HSE06 + one-dimensional multiphonon theory run on 4H-SiC (space group P63mc), vanadium (V, which isn't a vacancy) on Si's site next to a vacancy of Si, on the hexagonal site of Si and the quasi-cubic site of Si, net spin 0 μB at charge +1 and 1 μB at charge 0, in a metastable form at charge +1 (remark: the same atoms are lower as another defect; the spin is unsure; may be a broken-symmetry spin state; such values missed their lab check badly, and real capture can be far faster) finished: hole capture cross-section σ_p at 300 K via direct multiphonon emission, defect charge q = 0 before capture = 1.4e-15 cm², hole capture cross-section σ_p at 150 K via direct multiphonon emission, defect charge q = 0 before capture = 2.1e-15 cm², hole capture cross-section σ_p at 450 K via direct multiphonon emission, defect charge q = 0 before capture = 1.1e-15 cm², hole trapping coefficient at 300 K via direct multiphonon emission, trap charge state 0 prior to capture = 1.3e-08 cm³/s, thermal activation energy of σ_p near 300 K, hole capture by the defect in charge state 0 = -0.02 eV
HSE06 + one-dimensional multiphonon theory run on GaN (gallium nitride), Zn_Ga-Li_Ga, overall spin moment 1 μB when the defect charge is -2, 0 μB when it is -3 (remark: the pair isn't bound at some charges; other routes probably dominate; depends on where the coupling is taken; such values missed their lab check badly, and real capture can be far faster) finished: electron trapping cross-section at 300 K, direct multiphonon mechanism, trap charge -2 before capture = 1.7e-20 cm², electron trapping cross-section at 150 K, direct multiphonon mechanism, trap charge -2 before capture = 1.6e-21 cm², electron trapping cross-section at 450 K, direct multiphonon mechanism, trap charge -2 before capture = 5.9e-20 cm², C_n (300 K, direct multiphonon capture, defect charge q = -2 before capture) = 4.6e-13 cm³/s, E_a of the electron capture cross section around 300 K, defect initially in charge state -2 = 0.08 eV